DFT results

With HSE06 hybrid DFT, we obtain for N on As's site next to Se on As's site in zinc-blende GaAs (F-43m) (charge 0, spin 1/2, about Cs symmetry, nucleus: Ga with 4 As at 2.45 to 2.47 Å, 7.61 Å from the atom with the most spin, mean of 2 alike) (remark: this charge is never the stable one; the cell is far too small for this state; rough, as it's sensitive to the k-mesh; the isotropic part lacks core polarization) a principal value of A(⁶⁹Ga) closest to zero of 146 MHz, a ⁶⁹Ga principal hyperfine coupling constant (second largest in magnitude) of 148 MHz and a principal value of A(⁶⁹Ga) with the greatest magnitude of 153 MHz.

Calculations on fluorine incorporated on the nitrogen sublattice paired with iron incorporated on the gallium sublattice (F_N–Fe_Ga) in α-GaN (charge +2, spin 5/2, about Cs symmetry, nucleus: Ga with 4 N at 1.93 to 1.97 Å, 3.1 Å from the atom with the most spin, mean of 2 alike) with HSE06 hybrid DFT (remark: the isotropic part lacks core polarization) yield a principal value of A(⁶⁹Ga) closest to zero of 3.11 MHz, a ⁶⁹Ga principal hyperfine coupling constant (second largest in magnitude) of 3.81 MHz and a principal value of A(⁶⁹Ga) with the greatest magnitude of 6.85 MHz.

With HSE06 hybrid DFT, we obtain for Ca on Ga's site next to F on O's site in β-Ga2O3 (C2/m) (charge +1, spin 1/2, on the O site with 3 Ga at a mean 1.91 Å and the Ga site with 6 O at a mean 2.00 Å, about C1 symmetry, nucleus: Ga with 6 O at 1.93 to 2.07 Å, 2.07 Å from the atom with the most spin) (remark: the isotropic part lacks core polarization) a principal value of A(⁶⁹Ga) closest to zero of -42.3 MHz, a ⁶⁹Ga principal hyperfine coupling constant (second largest in magnitude) of -43.1 MHz and a principal value of A(⁶⁹Ga) with the greatest magnitude of -44.3 MHz.

With HSE06 hybrid DFT, we obtain for niobium incorporated on the gallium sublattice (Nb_Ga) in zinc-blende GaP (F-43m) (charge +1, spin 1/2, about D2d symmetry, nucleus: Ga with 4 P at 2.35 to 2.41 Å, 3.88 Å from the atom with the most spin, mean of 4 alike) (remark: the isotropic part lacks core polarization) a principal value of A(⁶⁹Ga) closest to zero of 2.54 MHz, a ⁶⁹Ga principal hyperfine coupling constant (second largest in magnitude) of 4.87 MHz and a principal value of A(⁶⁹Ga) with the greatest magnitude of 4.94 MHz.